GGA-PBEsol gives the (001) surface of CaInF6 (Fm-3m) (8.6 Å film) a work function of 9.8 eV.